Relaxed structures from a DFT study of these cases:
- tricarbonyl(trimethylenemethane)ruthenium adsorbed on a full inhibitor layer of butanethiol (bound by BuSH + NH2* → C4H9S* + NH3; 3.4 per nm²) on Si(100)-(2×1), with one NH2 and one H on each dimer, and every NH2 on the same side of the row
- the reaction Si-H* + Ru(tmm)(CO)3 → Si-Ru(CO)3(tmm·H)* (Ru(tmm)(CO)3 = tricarbonyl(trimethylenemethane)ruthenium) at a full inhibitor layer of butanethiol (bound by BuSH + NH2* → C4H9S* + NH3; 3.4 per nm²) on Si(100)-(2×1), with one NH2 and one H on each dimer, and every NH2 on the same side of the row
- the reaction [C4H9S]* + Ru(tmm)(CO)3 → [C4H9S]Ru(tmm)(CO)2* + CO (Ru(tmm)(CO)3 = tricarbonyl(trimethylenemethane)ruthenium) at a full inhibitor layer of butanethiol (bound by BuSH + NH2* → C4H9S* + NH3; 3.4 per nm²) on Si(100)-(2×1), with one NH2 and one H on each dimer, and every NH2 on the same side of the row
- the reaction Ru(tmm)(CO)3 → Ru(tmm)(CO)2* + CO (Ru(tmm)(CO)3 = tricarbonyl(trimethylenemethane)ruthenium) at a full inhibitor layer of butanethiol (bound by BuSH + NH2* → C4H9S* + NH3; 3.4 per nm²) on Si(100)-(2×1), with one NH2 and one H on each dimer, and every NH2 on the same side of the row
- tricarbonyl(trimethylenemethane)ruthenium adsorbed on a full inhibitor layer of butanethiol (bound by BuSH + NH2* → C4H9S* + NH3; 3.4 per nm²), less one molecule per cell, on Si(100)-(2×1), with one NH2 and one H on each dimer, and every NH2 on the same side of the row
- the reaction Si-H* + Ru(tmm)(CO)3 → Si-Ru(CO)3(tmm·H)* (Ru(tmm)(CO)3 = tricarbonyl(trimethylenemethane)ruthenium) at a full inhibitor layer of butanethiol (bound by BuSH + NH2* → C4H9S* + NH3; 3.4 per nm²), less one molecule per cell, on Si(100)-(2×1), with one NH2 and one H on each dimer, and every NH2 on the same side of the row
- the reaction [C4H9S]* + Ru(tmm)(CO)3 → [C4H9S]Ru(tmm)(CO)2* + CO (Ru(tmm)(CO)3 = tricarbonyl(trimethylenemethane)ruthenium) at a full inhibitor layer of butanethiol (bound by BuSH + NH2* → C4H9S* + NH3; 3.4 per nm²), less one molecule per cell, on Si(100)-(2×1), with one NH2 and one H on each dimer, and every NH2 on the same side of the row
- the reaction Ru(tmm)(CO)3 → Ru(tmm)(CO)2* + CO (Ru(tmm)(CO)3 = tricarbonyl(trimethylenemethane)ruthenium) at a full inhibitor layer of butanethiol (bound by BuSH + NH2* → C4H9S* + NH3; 3.4 per nm²), less one molecule per cell, on Si(100)-(2×1), with one NH2 and one H on each dimer, and every NH2 on the same side of the row

They can include metastable forms and reference structures, such as a clean host or a free molecule. Learned potentials proposed many of the starting structures, and made any amorphous part.

A slab (C19H55NO3RuS3Si56), relaxed in r2SCAN+rVV10 with the first 32 atoms held:
138
Lattice="10.8715 0 0 0 10.8715 0 0 0 32.5" pbc="T T F"
H 0.806 0.806 6.005
H 6.239 0.804 6
H 1.912 1.912 6.005
H 7.35 1.914 6
H 3.524 3.524 6.005
H 8.957 3.522 6
H 4.63 4.63 6.005
H 10.068 4.632 6
H 0.804 6.239 6
H 6.242 6.242 6.005
H 7.348 7.348 6.005
H 1.914 7.35 6
H 3.522 8.957 6
H 8.959 8.959 6.005
H 4.632 10.068 6
H 10.066 10.066 6.005
Si 0 0 6.928
Si 5.436 0 6.928
Si 2.718 2.718 6.928
Si 8.154 2.718 6.928
Si 0 5.436 6.928
Si 5.436 5.436 6.928
Si 2.718 8.154 6.928
Si 8.154 8.154 6.928
Si 4.077 1.359 8.287
Si 9.513 1.359 8.287
Si 1.359 4.077 8.287
Si 6.795 4.077 8.287
Si 4.077 6.795 8.287
Si 9.513 6.795 8.287
Si 1.359 9.513 8.287
Si 6.795 9.513 8.287
Si 8.132 0.02 9.642
Si 5.457 2.695 9.645
Si 10.846 2.742 9.637
Si 8.169 5.422 9.646
Si 2.698 5.459 9.643
Si 0.021 8.134 9.646
Si 5.413 8.174 9.644
Si 2.746 10.844 9.641
Si 1.359 1.356 10.902
Si 4.08 4.082 10.923
Si 6.792 6.806 10.936
Si 9.511 9.516 10.927
Si 6.789 1.346 11.078
Si 9.508 4.08 11.069
Si 1.367 6.801 11.078
Si 4.081 9.504 11.085
Si 2.714 2.709 12.218
Si 0.017 10.868 12.232
Si 5.435 5.439 12.254
Si 8.148 8.172 12.262
Si 8.154 2.706 12.457
Si 0.003 5.439 12.456
Si 2.727 8.15 12.495
Si 5.442 10.851 12.491
Si 9.6 1.298 13.698
Si 3.983 1.403 13.701
Si 1.423 4.004 13.692
Si 6.731 4.124 13.713
Si 9.45 6.862 13.709
Si 1.298 9.589 13.737
Si 4.162 6.733 13.765
Si 6.871 9.451 13.792
Si 2.182 0.536 14.943
Si 4.909 3.198 14.881
Si 3.23 4.896 14.916
Si 7.69 5.892 14.919
Si 10.366 8.656 14.925
Si 0.472 2.263 14.951
Si 6.001 7.599 14.988
Si 8.712 10.389 14.958
H 8.039 2.268 16.274
H 5.176 2.855 16.303
H 8.088 5.541 16.313
H 10.684 8.326 16.342
H 2.56 0.189 16.35
N 10.828 2.863 16.486
H 2.539 7.442 16.503
H 5.513 10.177 16.736
H 6.612 1.352 16.79
H 0.559 3.543 16.935
S 8.615 0.043 17.046
C 7.643 1.6 17.046
S 2.959 5.127 17.035
H 1.049 6.6 16.97
S 5.873 7.82 17.109
H 10.467 2.197 17.157
C 2.103 6.736 17.218
H 4.016 9.373 17.246
C 5.092 9.441 17.428
H 7.048 4.191 17.733
H 1.696 9.28 18.231
C 7.716 2.26 18.415
H 5.767 3.178 18.353
C 6.804 3.479 18.528
H 5.104 1.062 18.603
H 1.787 2.383 18.56
H 8.752 2.558 18.616
C 2.267 7.237 18.644
O 10.314 5.335 18.69
H 0.372 8.248 18.733
H 3.327 7.438 18.831
C 1.425 8.477 18.929
C 5.39 9.818 18.87
H 6.477 9.865 19
H 3.678 0.223 19.169
H 7.453 1.53 19.187
C 4.766 0.272 19.284
H 1.976 6.445 19.344
C 1.539 2 19.542
C 10.728 4.656 19.516
H 5.032 9.023 19.535
H 1.089 1.015 19.571
H 3.017 4.214 19.619
C 6.899 4.17 19.882
H 6.233 5.034 19.921
H 7.913 4.526 20.077
C 1.588 8.955 20.366
C 2.75 3.804 20.586
H 2.614 9.275 20.565
H 0.925 9.794 20.585
C 5.125 0.632 20.72
C 2.316 2.444 20.658
H 6.624 3.489 20.691
H 6.207 0.605 20.871
Ru 0.54 3.503 20.882
H 4.777 1.63 20.986
H 1.347 8.155 21.071
C 9.813 2.519 21.247
H 3.246 4.237 21.447
H 4.679 10.795 21.423
O 8.91 1.872 21.524
C 1.848 2.023 21.94
H 1.404 1.039 22.037
C 0.358 4.758 22.314
H 2.331 2.417 22.826
O 0.294 5.514 23.17

A slab (C12H49NS3Si56), relaxed in r2SCAN+rVV10 with the first 32 atoms held:
121
Lattice="10.8715 0 0 0 10.8715 0 0 0 27.5" pbc="T T F"
H 0.806 0.806 6.005
H 6.239 0.804 6
H 1.912 1.912 6.005
H 7.35 1.914 6
H 3.524 3.524 6.005
H 8.957 3.522 6
H 4.63 4.63 6.005
H 10.068 4.632 6
H 0.804 6.239 6
H 6.242 6.242 6.005
H 7.348 7.348 6.005
H 1.914 7.35 6
H 3.522 8.957 6
H 8.959 8.959 6.005
H 4.632 10.068 6
H 10.066 10.066 6.005
Si 0 0 6.928
Si 5.436 0 6.928
Si 2.718 2.718 6.928
Si 8.154 2.718 6.928
Si 0 5.436 6.928
Si 5.436 5.436 6.928
Si 2.718 8.154 6.928
Si 8.154 8.154 6.928
Si 4.077 1.359 8.287
Si 9.513 1.359 8.287
Si 1.359 4.077 8.287
Si 6.795 4.077 8.287
Si 4.077 6.795 8.287
Si 9.513 6.795 8.287
Si 1.359 9.513 8.287
Si 6.795 9.513 8.287
Si 8.13 0.022 9.642
Si 5.457 2.696 9.647
Si 10.848 2.741 9.638
Si 8.171 5.42 9.648
Si 2.698 5.458 9.644
Si 0.022 8.134 9.647
Si 5.413 8.174 9.643
Si 2.745 10.844 9.644
Si 1.36 1.358 10.907
Si 4.079 4.082 10.928
Si 6.79 6.803 10.934
Si 9.509 9.517 10.926
Si 6.789 1.348 11.079
Si 9.511 4.077 11.072
Si 1.367 6.799 11.079
Si 4.081 9.502 11.085
Si 0.01 0.002 12.232
Si 2.717 2.711 12.227
Si 5.434 5.441 12.259
Si 8.148 8.168 12.255
Si 8.155 2.708 12.461
Si 0.007 5.435 12.46
Si 2.731 8.143 12.494
Si 5.443 10.85 12.488
Si 9.596 1.301 13.712
Si 3.992 1.401 13.706
Si 1.427 4.006 13.707
Si 6.735 4.129 13.716
Si 9.448 6.857 13.705
Si 1.297 9.586 13.719
Si 4.16 6.728 13.778
Si 6.871 9.445 13.782
Si 2.172 0.536 14.92
Si 4.925 3.193 14.889
Si 3.24 4.883 14.936
Si 7.685 5.902 14.929
Si 10.369 8.653 14.909
Si 0.476 2.261 14.959
Si 5.997 7.607 14.994
Si 8.71 10.377 14.954
H 2.51 0.19 16.331
H 5.223 2.86 16.309
H 8.085 5.55 16.324
H 10.692 8.32 16.323
H 8.068 2.226 16.351
N 0.001 2.814 16.53
H 2.486 7.389 16.502
H 5.396 10.252 16.474
H 6.631 1.321 16.855
H 1.01 6.498 16.913
H 3.89 9.415 16.878
H 0.679 3.391 17.017
C 7.669 1.541 17.107
S 2.972 5.095 17.057
S 5.799 7.953 17.097
S 8.618 10.845 17.055
H 10.49 2.112 17.154
C 2.049 6.671 17.204
C 4.928 9.56 17.184
H 7.202 4.118 17.791
H 4.562 1.262 18.018
H 1.747 9.24 18.082
H 3.166 0.351 18.544
C 7.769 2.166 18.491
H 5.877 3.2 18.466
C 6.936 3.439 18.607
C 2.143 7.195 18.628
H 0.324 8.349 18.57
C 5.009 10.108 18.6
H 8.818 2.397 18.71
C 4.224 0.534 18.765
C 1.381 8.504 18.809
H 3.2 7.336 18.881
H 6.062 10.268 18.857
H 7.45 1.438 19.245
H 1.752 6.441 19.32
H 4.63 9.356 19.301
C 7.127 4.145 19.941
H 6.537 5.062 19.985
H 8.175 4.413 20.096
C 4.358 1.126 20.161
H 3.825 2.075 20.242
C 1.509 9.063 20.219
H 0.974 10.008 20.322
H 5.405 1.31 20.413
H 2.555 9.24 20.479
H 6.82 3.508 20.774
H 3.952 0.448 20.915
H 1.101 8.365 20.954

A slab (C12H49NS3Si56), relaxed in r2SCAN+rVV10 with the first 32 atoms held:
121
Lattice="10.8715 0 0 0 10.8715 0 0 0 27.5" pbc="T T F"
H 0.806 0.806 6.005
H 6.239 0.804 6
H 1.912 1.912 6.005
H 7.35 1.914 6
H 3.524 3.524 6.005
H 8.957 3.522 6
H 4.63 4.63 6.005
H 10.068 4.632 6
H 0.804 6.239 6
H 6.242 6.242 6.005
H 7.348 7.348 6.005
H 1.914 7.35 6
H 3.522 8.957 6
H 8.959 8.959 6.005
H 4.632 10.068 6
H 10.066 10.066 6.005
Si 0 0 6.928
Si 5.436 0 6.928
Si 2.718 2.718 6.928
Si 8.154 2.718 6.928
Si 0 5.436 6.928
Si 5.436 5.436 6.928
Si 2.718 8.154 6.928
Si 8.154 8.154 6.928
Si 4.077 1.359 8.287
Si 9.513 1.359 8.287
Si 1.359 4.077 8.287
Si 6.795 4.077 8.287
Si 4.077 6.795 8.287
Si 9.513 6.795 8.287
Si 1.359 9.513 8.287
Si 6.795 9.513 8.287
Si 8.13 0.021 9.642
Si 5.457 2.696 9.647
Si 10.848 2.742 9.639
Si 8.17 5.42 9.648
Si 2.698 5.457 9.644
Si 0.022 8.134 9.647
Si 5.414 8.174 9.644
Si 2.745 10.843 9.644
Si 1.362 1.36 10.907
Si 4.079 4.082 10.928
Si 6.79 6.802 10.936
Si 9.509 9.516 10.924
Si 6.789 1.348 11.079
Si 9.511 4.079 11.072
Si 1.367 6.797 11.079
Si 4.08 9.501 11.086
Si 0.008 0.004 12.227
Si 2.72 2.709 12.23
Si 5.432 5.441 12.261
Si 8.151 8.165 12.256
Si 8.153 2.709 12.459
Si 0.007 5.435 12.462
Si 2.73 8.14 12.495
Si 5.44 10.851 12.487
Si 9.6 1.309 13.707
Si 3.994 1.401 13.714
Si 1.433 4.008 13.707
Si 6.732 4.127 13.717
Si 9.45 6.856 13.712
Si 1.293 9.586 13.712
Si 4.162 6.729 13.783
Si 6.871 9.448 13.775
Si 2.169 0.53 14.916
Si 4.926 3.194 14.902
Si 3.241 4.885 14.945
Si 7.683 5.898 14.929
Si 10.36 8.666 14.903
Si 8.705 10.387 14.942
Si 0.483 2.261 14.958
Si 6.004 7.61 14.99
H 1.65 7.022 16.14
H 2.492 0.169 16.328
H 5.232 2.86 16.321
H 8.069 5.543 16.325
H 10.678 8.37 16.326
H 8.326 2.297 16.461
N 0.026 2.811 16.534
H 5.7 10.316 16.588
H 4.081 9.602 16.702
H 6.774 1.496 16.771
H 0.662 3.471 16.97
S 2.861 5.142 17.046
S 8.62 10.835 17.045
C 7.801 1.602 17.123
H 10.499 6.131 17.125
C 2.173 6.846 17.083
H 3.031 7.52 17.139
S 5.819 7.965 17.093
H 10.603 2.105 17.197
C 5.069 9.633 17.166
H 7.679 4.183 18.034
H 4.972 1.31 18.135
C 10.818 6.213 18.172
C 1.218 7.056 18.245
H 0.944 8.118 18.239
H 3.377 0.626 18.331
H 6.135 3.429 18.365
H 0.162 5.19 18.498
C 7.829 2.107 18.558
H 9.423 7.801 18.65
C 4.979 10.085 18.616
C 4.389 0.614 18.748
C 7.176 3.477 18.703
H 8.869 2.161 18.904
H 8.785 6.186 18.943
C 9.685 6.799 19.002
H 5.983 10.061 19.056
H 7.327 1.383 19.209
H 1.738 6.881 19.194
H 4.372 9.37 19.182
C 7.225 3.994 20.134
H 9.967 6.879 20.055
C 4.357 1.103 20.189
H 6.753 4.975 20.214
H 3.981 2.125 20.251
H 8.256 4.09 20.483
H 5.355 1.086 20.632
H 3.714 0.47 20.805
H 6.704 3.316 20.814

A slab (C12H49NS3Si56), relaxed in r2SCAN+rVV10 with the first 32 atoms held:
121
Lattice="10.8715 0 0 0 10.8715 0 0 0 27.5" pbc="T T F"
H 0.806 0.806 6.005
H 6.239 0.804 6
H 1.912 1.912 6.005
H 7.35 1.914 6
H 3.524 3.524 6.005
H 8.957 3.522 6
H 4.63 4.63 6.005
H 10.068 4.632 6
H 0.804 6.239 6
H 6.242 6.242 6.005
H 7.348 7.348 6.005
H 1.914 7.35 6
H 3.522 8.957 6
H 8.959 8.959 6.005
H 4.632 10.068 6
H 10.066 10.066 6.005
Si 0 0 6.928
Si 5.436 0 6.928
Si 2.718 2.718 6.928
Si 8.154 2.718 6.928
Si 0 5.436 6.928
Si 5.436 5.436 6.928
Si 2.718 8.154 6.928
Si 8.154 8.154 6.928
Si 4.077 1.359 8.287
Si 9.513 1.359 8.287
Si 1.359 4.077 8.287
Si 6.795 4.077 8.287
Si 4.077 6.795 8.287
Si 9.513 6.795 8.287
Si 1.359 9.513 8.287
Si 6.795 9.513 8.287
Si 8.129 0.02 9.642
Si 5.45 2.695 9.645
Si 10.848 2.743 9.64
Si 8.176 5.418 9.645
Si 2.697 5.457 9.643
Si 0.025 8.126 9.642
Si 5.416 8.177 9.644
Si 2.744 10.852 9.645
Si 1.363 1.369 10.916
Si 4.068 4.075 10.928
Si 6.797 6.8 10.927
Si 9.509 9.504 10.912
Si 6.781 1.348 11.076
Si 9.513 4.077 11.077
Si 1.37 6.797 11.082
Si 4.086 9.517 11.083
Si 5.436 5.434 12.235
Si 0.008 10.862 12.208
Si 2.704 2.726 12.262
Si 8.152 8.163 12.254
Si 8.145 2.703 12.453
Si 0.014 5.43 12.473
Si 2.741 8.153 12.479
Si 5.437 10.865 12.505
Si 9.588 1.28 13.674
Si 3.994 1.435 13.743
Si 6.72 4.126 13.706
Si 4.161 6.717 13.734
Si 9.462 6.858 13.71
Si 1.306 9.596 13.702
Si 1.413 4.011 13.769
Si 6.867 9.436 13.776
Si 2.172 0.533 14.937
Si 4.911 3.246 14.935
Si 7.691 5.891 14.91
Si 10.397 8.657 14.902
Si 8.714 10.356 14.94
Si 0.456 2.211 14.96
Si 3.215 4.953 14.981
Si 5.995 7.582 14.965
H 0.655 6.149 16.191
H 5.25 2.895 16.341
H 8.058 5.496 16.304
H 10.778 8.363 16.313
H 4.339 9.721 16.283
H 2.476 0.198 16.359
H 7.933 2.093 16.383
N 0.011 2.537 16.613
H 3.346 8.281 16.619
H 10.12 3.195 16.726
H 6.561 1.129 16.943
S 2.831 5.477 17.031
C 4.161 8.908 16.993
H 10.632 1.693 17.123
C 1.008 5.67 17.108
S 5.666 7.863 17.051
S 8.607 10.74 17.052
C 7.598 1.392 17.156
H 0.591 4.667 17.172
H 9.508 6.918 17.595
H 7.091 3.969 17.923
H 4.716 0.523 18.077
H 1.005 7.513 18.223
C 0.618 6.493 18.324
H 2.814 9.854 18.347
C 3.84 9.466 18.371
C 7.731 2.005 18.542
C 9.974 6.528 18.506
H 5.812 2.982 18.591
H 9.603 5.501 18.62
H 8.782 2.257 18.729
C 6.866 3.249 18.719
H 5.82 10.208 18.758
C 4.789 10.576 18.805
H 3.844 8.65 19.102
H 1.086 6.069 19.219
H 7.459 1.257 19.296
H 9.871 8.406 19.575
C 9.54 7.372 19.695
H 8.454 7.382 19.795
C 7.067 3.909 20.076
C 4.481 0.235 20.197
H 3.466 0.636 20.249
H 8.105 4.224 20.211
H 6.433 4.79 20.182
H 5.167 1.036 20.482
H 9.964 6.989 20.627
H 6.824 3.219 20.888
H 4.563 10.315 20.945

A slab (C19H55NO3RuS3Si56), relaxed in r2SCAN+rVV10 with the first 32 atoms held:
138
Lattice="10.8715 0 0 0 10.8715 0 0 0 32.5" pbc="T T F"
H 0.806 0.806 6.005
H 6.239 0.804 6
H 1.912 1.912 6.005
H 7.35 1.914 6
H 3.524 3.524 6.005
H 8.957 3.522 6
H 4.63 4.63 6.005
H 10.068 4.632 6
H 0.804 6.239 6
H 6.242 6.242 6.005
H 7.348 7.348 6.005
H 1.914 7.35 6
H 3.522 8.957 6
H 8.959 8.959 6.005
H 4.632 10.068 6
H 10.066 10.066 6.005
Si 0 0 6.928
Si 5.436 0 6.928
Si 2.718 2.718 6.928
Si 8.154 2.718 6.928
Si 0 5.436 6.928
Si 5.436 5.436 6.928
Si 2.718 8.154 6.928
Si 8.154 8.154 6.928
Si 4.077 1.359 8.287
Si 9.513 1.359 8.287
Si 1.359 4.077 8.287
Si 6.795 4.077 8.287
Si 4.077 6.795 8.287
Si 9.513 6.795 8.287
Si 1.359 9.513 8.287
Si 6.795 9.513 8.287
Si 8.132 0.019 9.636
Si 10.85 2.745 9.636
Si 8.175 5.42 9.642
Si 2.696 5.453 9.643
Si 5.41 8.181 9.636
Si 2.742 10.849 9.64
Si 5.452 2.698 9.658
Si 0.025 8.126 9.655
Si 1.363 1.366 10.907
Si 4.059 4.078 10.943
Si 6.792 6.809 10.912
Si 9.508 9.517 10.923
Si 6.802 1.344 11.079
Si 9.522 4.086 11.07
Si 1.369 6.777 11.092
Si 4.072 9.506 11.077
Si 0.011 0.01 12.221
Si 5.428 5.463 12.229
Si 8.146 8.162 12.245
Si 2.694 2.706 12.267
Si 8.181 2.709 12.449
Si 0.014 5.413 12.5
Si 2.729 8.139 12.486
Si 5.435 10.853 12.475
Si 6.737 4.139 13.648
Si 9.636 1.32 13.721
Si 4.009 1.406 13.719
Si 9.452 6.869 13.708
Si 1.287 9.583 13.696
Si 1.417 3.976 13.804
Si 4.167 6.74 13.768
Si 6.853 9.44 13.755
Si 4.952 3.229 14.858
Si 3.262 4.904 14.94
Si 7.679 5.888 14.88
Si 10.341 8.697 14.902
Si 8.665 10.409 14.899
Si 2.255 0.439 14.952
Si 6.006 7.608 15.002
Si 0.553 2.145 15.074
H 1.677 7.019 16.043
H 7.774 2.226 16.217
H 5.325 2.974 16.26
H 8.067 5.48 16.261
H 10.659 8.428 16.329
H 2.663 10.825 16.297
H 6.4 1.301 16.838
N 0.04 2.412 16.785
H 10.401 6.224 16.805
H 10.086 1.828 16.947
H 10.633 3.378 16.936
S 8.437 0.017 16.983
C 7.44 1.566 17.026
S 2.937 5.203 17.024
C 2.131 6.853 17.025
S 6.055 7.658 17.136
H 2.924 7.591 17.158
H 5.633 10.042 17.216
H 7.144 4.264 17.828
C 5.366 9.194 17.85
O 4.026 1.816 17.907
C 10.709 6.101 17.852
H 4.277 9.123 17.9
H 0.094 5.045 17.98
H 0.275 10.149 18.028
C 1.077 6.948 18.112
C 2.901 1.945 18.15
H 0.777 7.996 18.19
H 5.744 3.348 18.338
C 7.597 2.232 18.388
H 8.654 2.449 18.574
C 6.799 3.521 18.556
H 8.672 5.876 18.587
H 9.281 7.526 18.634
H 2.017 10.034 18.62
C 1.051 10.523 18.687
Ru 1.153 1.881 18.778
C 9.562 6.478 18.776
H 1.51 6.685 19.082
H 7.048 9.524 19.132
H 7.299 1.52 19.166
C 5.978 9.323 19.24
H 9.496 0.545 19.336
H 5.274 0.469 19.508
C 1.132 3.566 19.62
H 9.848 6.343 19.822
H 5.893 8.363 19.763
C 0.666 0.237 19.934
C 10.3 0.938 19.942
C 6.94 4.069 19.97
H 6.432 5.029 20.073
C 5.315 10.407 20.077
H 7.99 4.213 20.238
O 1.208 4.475 20.327
H 4.276 10.115 20.26
H 2.723 0.487 20.608
C 1.728 0.911 20.628
H 6.505 3.377 20.695
H 10.011 1.485 20.832
H 7.06 0.09 21.237
C 6.03 10.635 21.401
H 1.482 1.474 21.52
H 5.528 0.525 22
H 6.068 9.716 21.991
O 3.194 4.648 24.607
C 3.7 5.313 25.361

A slab (C18H55NO2RuS3Si56), relaxed in r2SCAN+rVV10 with the first 32 atoms held:
136
Lattice="10.8715 0 0 0 10.8715 0 0 0 32.5" pbc="T T F"
H 0.806 0.806 6.005
H 6.239 0.804 6
H 1.912 1.912 6.005
H 7.35 1.914 6
H 3.524 3.524 6.005
H 8.957 3.522 6
H 4.63 4.63 6.005
H 10.068 4.632 6
H 0.804 6.239 6
H 6.242 6.242 6.005
H 7.348 7.348 6.005
H 1.914 7.35 6
H 3.522 8.957 6
H 8.959 8.959 6.005
H 4.632 10.068 6
H 10.066 10.066 6.005
Si 0 0 6.928
Si 5.436 0 6.928
Si 2.718 2.718 6.928
Si 8.154 2.718 6.928
Si 0 5.436 6.928
Si 5.436 5.436 6.928
Si 2.718 8.154 6.928
Si 8.154 8.154 6.928
Si 4.077 1.359 8.287
Si 9.513 1.359 8.287
Si 1.359 4.077 8.287
Si 6.795 4.077 8.287
Si 4.077 6.795 8.287
Si 9.513 6.795 8.287
Si 1.359 9.513 8.287
Si 6.795 9.513 8.287
Si 8.132 0.018 9.636
Si 10.85 2.744 9.636
Si 8.175 5.419 9.642
Si 2.696 5.453 9.643
Si 5.411 8.181 9.636
Si 2.742 10.848 9.639
Si 5.452 2.698 9.658
Si 0.025 8.126 9.655
Si 1.363 1.365 10.906
Si 4.059 4.078 10.943
Si 6.792 6.808 10.912
Si 9.509 9.517 10.923
Si 6.802 1.344 11.078
Si 9.522 4.085 11.07
Si 1.369 6.777 11.092
Si 4.072 9.505 11.077
Si 0.012 0.009 12.221
Si 5.428 5.462 12.23
Si 8.147 8.162 12.244
Si 2.693 2.706 12.266
Si 8.182 2.709 12.449
Si 0.014 5.413 12.499
Si 2.729 8.139 12.486
Si 5.436 10.853 12.474
Si 6.738 4.139 13.649
Si 9.636 1.32 13.722
Si 4.009 1.406 13.717
Si 9.453 6.869 13.708
Si 1.288 9.583 13.697
Si 1.417 3.976 13.803
Si 4.167 6.739 13.768
Si 6.854 9.44 13.754
Si 4.952 3.227 14.857
Si 3.262 4.903 14.939
Si 7.68 5.888 14.879
Si 10.341 8.697 14.902
Si 8.665 10.408 14.9
Si 2.257 0.44 14.952
Si 6.006 7.608 15
Si 0.554 2.145 15.074
H 1.653 6.999 16.037
H 7.776 2.223 16.223
H 5.322 2.969 16.26
H 8.066 5.483 16.261
H 10.658 8.428 16.329
H 2.67 10.828 16.296
H 6.398 1.296 16.834
N 0.039 2.409 16.786
H 10.386 6.225 16.817
H 10.088 1.821 16.946
H 10.627 3.374 16.937
S 8.435 0.012 16.985
C 7.438 1.56 17.028
S 2.929 5.198 17.023
C 2.117 6.844 17.016
H 2.909 7.588 17.135
S 6.059 7.654 17.134
H 5.625 10.036 17.227
H 7.173 4.258 17.823
O 4.03 1.825 17.926
C 10.699 6.105 17.863
H 4.272 9.106 17.903
C 5.361 9.182 17.855
H 0.076 5.047 17.994
H 0.275 10.147 18.019
C 1.074 6.945 18.113
C 2.903 1.946 18.16
H 0.779 7.995 18.194
H 5.754 3.367 18.323
C 7.589 2.222 18.392
H 8.648 2.425 18.588
C 6.809 3.524 18.55
H 8.665 5.897 18.609
H 9.285 7.543 18.645
H 2.02 10.032 18.601
C 1.053 10.518 18.678
Ru 1.152 1.875 18.779
C 9.559 6.494 18.791
H 1.514 6.681 19.079
H 7.04 9.516 19.142
H 7.273 1.514 19.166
C 5.971 9.305 19.247
H 9.498 0.534 19.343
H 5.249 0.443 19.533
C 1.127 3.556 19.628
H 9.849 6.363 19.836
H 5.895 8.339 19.761
C 0.673 0.225 19.929
C 10.306 0.92 19.949
C 6.946 4.074 19.964
H 6.451 5.042 20.059
C 5.297 10.375 20.093
H 7.996 4.205 20.241
O 1.199 4.465 20.336
H 4.261 10.072 20.272
H 2.733 0.474 20.593
C 1.738 0.897 20.621
H 6.494 3.392 20.688
H 10.022 1.465 20.842
H 7.037 0.059 21.261
C 6.009 10.596 21.42
H 1.495 1.453 21.518
H 5.502 0.479 22.024
H 6.051 9.673 22.003

A slab (C12H49NS3Si56), relaxed in r2SCAN+rVV10 with the first 32 atoms held:
121
Lattice="10.8715 0 0 0 10.8715 0 0 0 27.5" pbc="T T F"
H 0.806 0.806 6.005
H 6.239 0.804 6
H 1.912 1.912 6.005
H 7.35 1.914 6
H 3.524 3.524 6.005
H 8.957 3.522 6
H 4.63 4.63 6.005
H 10.068 4.632 6
H 0.804 6.239 6
H 6.242 6.242 6.005
H 7.348 7.348 6.005
H 1.914 7.35 6
H 3.522 8.957 6
H 8.959 8.959 6.005
H 4.632 10.068 6
H 10.066 10.066 6.005
Si 0 0 6.928
Si 5.436 0 6.928
Si 2.718 2.718 6.928
Si 8.154 2.718 6.928
Si 0 5.436 6.928
Si 5.436 5.436 6.928
Si 2.718 8.154 6.928
Si 8.154 8.154 6.928
Si 4.077 1.359 8.287
Si 9.513 1.359 8.287
Si 1.359 4.077 8.287
Si 6.795 4.077 8.287
Si 4.077 6.795 8.287
Si 9.513 6.795 8.287
Si 1.359 9.513 8.287
Si 6.795 9.513 8.287
Si 8.13 0.021 9.642
Si 5.458 2.694 9.644
Si 10.846 2.74 9.641
Si 8.171 5.419 9.647
Si 2.697 5.459 9.641
Si 0.022 8.133 9.644
Si 5.415 8.176 9.646
Si 2.747 10.844 9.643
Si 1.36 1.355 10.906
Si 4.08 4.081 10.919
Si 6.795 6.804 10.935
Si 9.51 9.514 10.921
Si 6.788 1.349 11.08
Si 9.503 4.074 11.076
Si 1.369 6.802 11.075
Si 4.087 9.513 11.09
Si 2.72 2.71 12.22
Si 5.434 5.439 12.247
Si 0.01 10.866 12.227
Si 8.154 8.168 12.26
Si 8.145 2.702 12.472
Si 0.004 5.437 12.453
Si 2.733 8.152 12.486
Si 5.447 10.865 12.506
Si 9.595 1.287 13.707
Si 3.986 1.425 13.725
Si 1.424 4.003 13.687
Si 6.715 4.131 13.723
Si 9.457 6.858 13.71
Si 1.299 9.587 13.718
Si 4.159 6.728 13.753
Si 6.882 9.449 13.79
Si 2.166 0.539 14.924
Si 0.466 2.264 14.949
Si 4.892 3.234 14.927
Si 3.183 4.94 14.939
Si 7.691 5.896 14.923
Si 10.401 8.63 14.933
Si 6 7.596 14.971
Si 8.735 10.357 14.968
H 2.51 0.181 16.33
H 5.238 2.864 16.326
H 8.071 5.542 16.323
H 10.77 8.27 16.335
H 7.95 2.16 16.361
H 5.021 10.069 16.422
N 10.821 2.815 16.502
S 2.404 5.447 16.894
H 6.586 1.195 16.956
H 0.523 3.516 16.958
C 7.626 1.469 17.146
S 5.82 7.89 17.08
H 3.713 9.069 17.075
S 8.648 10.824 17.067
H 10.495 2.111 17.153
C 4.753 9.372 17.223
H 7.076 4.035 17.842
H 4.631 5.189 17.798
H 3.675 3.697 17.943
H 4.342 1.121 17.976
C 3.654 4.781 18.066
C 7.776 2.117 18.515
H 3.045 0.144 18.628
H 5.838 3.041 18.581
C 4.955 10.021 18.584
H 8.822 2.405 18.666
C 6.886 3.345 18.671
H 6.016 10.269 18.704
C 4.101 0.4 18.767
H 2.822 7.224 19.122
H 7.54 1.384 19.296
H 4.714 9.298 19.372
C 3.287 5.156 19.494
H 4.483 6.926 19.587
H 2.26 4.836 19.708
C 3.449 6.639 19.803
C 7.102 4.063 19.995
C 4.297 1.041 20.134
H 8.142 4.379 20.103
H 6.477 4.956 20.068
H 3.698 1.948 20.241
H 3.938 4.576 20.161
H 5.344 1.311 20.296
H 6.861 3.414 20.841
H 4.008 0.354 20.933
C 3.103 6.972 21.247
H 2.062 6.727 21.47
H 3.245 8.034 21.458
H 3.732 6.408 21.941
